Computed values

crystal  space group  theory  remark  highest zone-center phonon frequency [cm⁻¹]
Ba2Sn3O8  C2/m, monoclinic  r2SCANh  without LO-TO splitting  634
Ca4AsCl5  Cmmm, orthorhombic  r2SCANh  without LO-TO splitting  282
Sr2GdCu2TaO8  I4/mcm, tetragonal  r2SCAN+U  without LO-TO splitting  892
CaGe4O9  C2, monoclinic  DFT (r2SCAN)  without LO-TO splitting  890
Ca3MoO6  R-3, rhombohedral  hybrid DFT (HSE06)  without LO-TO splitting  801
BaMg2Se3  Immm, orthorhombic  r2SCAN+rVV10  without LO-TO splitting  288
Ca2Cu2HfS5  C2/m  PBE0  without LO-TO splitting  332
MgZn2O3  Imm2, orthorhombic  DFT (r2SCAN)  without LO-TO splitting  545